r²SCAN+rVV10 run on pyrrole adsorbed on bare cubic TaN(100), distorted, coverage 0.65 per nm², intact (remark: the thin slab distorts; the surface is metastable, as it has a lower form) finished: minimum C-Ta distance between adsorbate C and surface Ta = 2.29 Å, minimum N-Ta distance between adsorbate N and surface Ta = 2.27 Å, largest change in C–N bond distance upon adsorption = 0.180 Å, largest change in C-C bond length on adsorption = 0.107 Å, largest change in C–H bond distance upon adsorption = 0.019 Å